First-principles data

compound  symmetry  functional  remark  result
Cs2Li2Cd2Se3S  C2  r2SCAN meta-GGA  without LO-TO splitting  top optical phonon 337 cm-1
SrZnAsH  P3m1  r2SCAN meta-GGA  -  volume 18.6 Å³/atom